crystal	space group	theory	V/N [A^3/atom]
MgHg3Br8	R-3m	r2SCAN+rVV10	28.9
Ta2Ni3Rh3	Pmmm	r2SCAN meta-GGA	13.3